First-principles data

Calculations on the Hg<sub>Ga</sub> defect (site 1 of 3) in orthorhombic Ga<sub>5</sub>AlN<sub>6</sub> (Pmm2) (1 in every 20 substituted) with DFT-HSE06 yield an energy of substitution of 6.0 eV.
Calculations on a neutral H interstitial in Ta2N (P-31m) (27-atom cell) with LAK yield a DOS near E<sub>F</sub> (about ±0.4 eV) of 0.355 states/eV per atom.
With HISS, we obtain for the (010) face of monoclinic V<sub>5</sub>Mo (C2/m) (d<sub>slab</sub> = 8.5 Å) a calculated band gap E<sub>g</sub> of 0.0 eV.
With r2SCAN+SOC, we obtain for C15 CeNi<sub>2</sub> a DOS near E<sub>F</sub> (about ±0.4 eV) of 1.959 states/eV per atom.
With DFT-r2SCAN, we obtain for a neutral Pb vacancy (site 2 of 2) in LiInPb2O6 (R3) (30-atom cell) a total spin magnetic moment of the cell of 4 Bohr magnetons and a highest spin moment of any atom of 0.837 Bohr magnetons.
Calculations on Nb3Au2 (I4/mmm) with r2SCAN+SOC yield a DOS near E<sub>F</sub> (about ±0.2 eV) of 0.672 states/eV per atom.
With PET-OMat-S+D3(BJ) (machine-learned potential), we obtain for monoclinic Hf<sub>3</sub>TiS<sub>6</sub>Se<sub>2</sub> (Cm) a volume per atom of 21 Å3/atom.
Calculations on tetragonal Hf<sub>5</sub>Co<sub>4</sub>Pd (P4/mmm) with PET-OMat-S (machine-learned potential) yield a bulk modulus B of 145 GPa.
With DFT-r2SCAN, we obtain for a neutral Mo vacancy (site 3 of 4) in Zr4Mo4CN7 (Pm) (32-atom cell) an average nearest-neighbor outward relaxation at the defect site of 0.129 angstrom and a maximum change in position of a host atom of 0.614 angstrom.
Calculations on BaMg6Ag2 (P4/mmm) with r2SCAN+SOC yield a DOS near E<sub>F</sub> (about ±0.4 eV) of 0.457 states/eV per atom.
Calculations on orthorhombic Ca<sub>2</sub>Pd<sub>3</sub> (Cmce) with r2SCAN+rVV10 yield a DOS near E<sub>F</sub> (about ±0.2 eV) of 0.268 states/eV per atom.
Calculations on the (100) face of orthorhombic Mn<sub>2</sub>ZrWO<sub>8</sub> (Cmmm) (d<sub>slab</sub> = 9.7 Å) with optB88-vdW (remark: not the ground state; doubtful: it includes the strain energy of another functional's geometry) yield a surface energy of 1.4 J m⁻².
With DFT-r2SCAN, we obtain for trigonal TlAlMo<sub>2</sub>O<sub>8</sub> (P-3m1) a calculated minimum direct band gap of 4.356 eV.
Calculations on Al substituting for Ga (next to 4 Sb) in Ga7P2As2Sb3 (P1) (1 in 14) with LC-ωPBE+SOC yield a calculated largest energy gap near the Fermi level of 5.143 eV and a calculated energy of the lowest unoccupied state relative to the highest occupied state of 5.143 eV.
Calculations on orthorhombic CsSr<sub>2</sub>BiO<sub>5</sub> (Immm) with GW (G0W0 from r2SCAN) yield a strong-absorption onset (α = 10 μm⁻¹) of 4.060 eV, a spectral reflectance at 589 nm of 10.52 %, a n at 589 nm of 1.960, a 589 nm extinction coefficient of 0.000, a n at 193 nm of 2.255 and a 193 nm extinction coefficient of 0.172.
With DFT-HSE06, we obtain for the (100) face of orthorhombic InGaSSe (Pmn2<sub>1</sub>) (d<sub>slab</sub> = 9.7 Å) a calculated band gap E<sub>g</sub> of 1.8 eV.
Calculations on the N<sub>O</sub> defect in monoclinic BaH<sub>4</sub>O<sub>2</sub>Br<sub>2</sub> (C2/c) (1 in every 16 substituted) with DSH (remark: doubtful: differences from other cells or methods may come from unequal k-meshes, smearings or other settings) yield a highest spin moment of any atom of 0.650 Bohr magnetons.
With DFT-PBEsol, we obtain for the Zn<sub>Cu</sub> defect in trigonal Pd<sub>7</sub>Cu<sub>2</sub> (P-31m) (with 25% zinc) a DOS near E<sub>F</sub> (about ±0.4 eV) of 1.177 states/eV per atom.
With vdW-DF2, we obtain for the (001) face of orthorhombic Au<sub>5</sub>Cu<sub>6</sub>Zn (Immm) (d<sub>slab</sub> = 5.9 Å) (remark: doubtful) a DOS near E<sub>F</sub> (about ±0.2 eV) of 0.405 states/eV per atom.
With DFT-r2SCAN, we obtain for a neutral La vacancy (site 1 of 7) in La7RuPt4 (Cm) (36-atom cell) an average nearest-neighbor outward relaxation at the defect site of -0.803 angstrom and a maximum change in position of a host atom of 1.996 angstrom.
With PBEsol+U+SOC, we obtain for orthorhombic SrEuAg₂Cu₂Ge₄ (C222) a DOS near E<sub>F</sub> (about ±0.4 eV) of 0.367 states/eV per atom, a highest spin moment of any atom of 6.669 Bohr magnetons and a highest atom-resolved orbital moment m<sub>L</sub> in absolute value of 0.065 Bohr magnetons.
With HSE06+D3, we obtain for monoclinic ScSbSe<sub>2</sub>S (Pm) a ρ<sub>calc</sub> of 4.631 g/cm3, an average nearest-neighbor distance ⟨d<sub>NN</sub>⟩ of 2.611 angstrom, a cell parameter a of 6.930 angstrom, a unit-cell parameter b of 3.826 angstrom, a c lattice constant of 9.649 angstrom and a cell angle beta (conventional cell) of 90.47 degrees.
Calculations on orthorhombic FrCuO (Cmcm) with DFT-PBEsol (remark: without LO-TO splitting) yield an ω<sub>max</sub>(Γ) of 617 cm⁻¹.
Calculations on In substituting for Sn in LaIrSn (P31m) (1 in 9) with PET-OMAD-S (machine-learned potential) yield an energy of substitution of 0.4 eV.